| Compound | Symmetry | Theory | Static dielectric constant |
|---|---|---|---|
| K3Au3P2 | #166 | r2SCAN+rVV10 | 13.2 |